Simulation summary

Hf3Co7Ni2 in C2/m was studied in N12, where its electronic DOS in a window of about ±0.4 eV centered on the Fermi energy equals 1.215 states/eV per atom, its spin polarization ratio near the Fermi energy equals -26.78 % and its maximum spin magnetic moment on a single atom equals 0.894 μ_B.

Within HSE, a neutral Pd vacancy (site 3 of 3) in Sr2CaPd4Sb3 in P-4m2 (30-atom cell) is found to have an electronic DOS in a window of about ±0.4 eV centered on the Fermi energy of 0.359 states/eV per atom.

Within r²SCAN, hafnium zinc oxide (Hf₃ZnO) in Cmcm is found to have an electronic DOS in a window of about ±0.4 eV centered on the Fermi energy of 0.543 states/eV per atom.

Within r²SCAN, a neutral silicon vacancy defect (VSi) (10-fold site) in titanium tantalum silicide (Ti₂TaSi₆) in C222 (periodic cell with 36 atoms) is found to have an electronic DOS in a window of about ±0.4 eV centered on the Fermi energy of 0.369 states/eV per atom.

A neutral copper vacancy defect (VCu) (next to 1 Ca, 12 Cu and 1 Si) in calcium copper silicide (CaCu₁₁Si) in P1̄ (periodic cell with 26 atoms) was studied in optPBE-vdW, where its electronic DOS in a window of about ±0.4 eV centered on the Fermi energy equals 0.323 states/eV per atom.

Within rev-vdW-DF2, a neutral Se-on-Te antisite (site 3 of 3) in Pt4S2Se3Te3 in Pm (24-atom cell) is found to have an electronic DOS in a window of about ±0.4 eV centered on the Fermi energy of 0.288 states/eV per atom.

Within r²SCAN, a neutral rhodium vacancy defect (VRh) (site 1 of 3) in Sr-La-Rh compound SrLa₂Rh₉ in R3̄m (periodic cell with 36 atoms) is found to have an electronic DOS in a window of about ±0.4 eV centered on the Fermi energy of 0.975 states/eV per atom.

Sr2Cu4AsSb3 in P-4m2 was studied in v2-sregTM, where its electronic DOS in a window of about ±0.4 eV centered on the Fermi energy equals 0.304 states/eV per atom.

ruthenium nickel silicide (RuNi₄Si₁₀) in R3̄m was studied in WC, where its electronic DOS in a window of about ±0.4 eV centered on the Fermi energy equals 0.274 states/eV per atom.

A substitutional gallium atom (GaAl) in hcp aluminum (substituted fraction x = 1/48) was studied in DFT-LDA, where its electronic DOS in a window of about ±0.4 eV centered on the Fermi energy equals 0.438 states/eV per atom.

Zr2ZnN in Cmcm was studied in DFT-LDA, where its electronic DOS in a window of about ±0.4 eV centered on the Fermi energy equals 0.465 states/eV per atom.

the Mn-Fe-Co-Ni compound MnFe₅Co₂Ni₂ in P4mm was studied in r2SCAN-L, where its electronic DOS in a window of about ±0.4 eV centered on the Fermi energy equals 1.023 states/eV per atom, its spin polarization ratio near the Fermi energy equals -25.26 % and its maximum spin magnetic moment on a single atom equals 2.603 μ_B.

Tin on the indium site (SnIn) in Sr-Pt-In compound SrPtIn in P31m (substituted fraction x = 1/9) was studied in HSE, where its electronic DOS in a window of about ±0.4 eV centered on the Fermi energy equals 0.406 states/eV per atom.

Within MS-PBEl, gallium on the iron site (GaFe) (next to 8 Fe) in triiron aluminide in Fm3̄m (4.17% Ga-doped) is found to have an electronic DOS in a window of about ±0.4 eV centered on the Fermi energy of 0.847 states/eV per atom, a spin polarization ratio near the Fermi energy of -49.39 %, a net spin magnetisation per cell of 53.15 μ_B and a maximum spin magnetic moment on a single atom of 2.496 μ_B.

Within r²SCAN, beta-Mn-type Pd₃Ag₂S is found to have an electronic DOS in a window of about ±0.4 eV centered on the Fermi energy of 0.325 states/eV per atom.

As measured, PuSb (Fm-3m) has an ordered moment of 0.75 μB (NaCl type, for Pu, ferromagnetic phase). NaCl-type plutonium monoantimonide was studied in GGA-PBEsol, where its electronic DOS in a window of about ±0.4 eV centered on the Fermi energy equals 3.587 states/eV per atom, its spin polarization ratio near the Fermi energy equals 94.27 % and its maximum spin magnetic moment on a single atom equals 4.842 μ_B.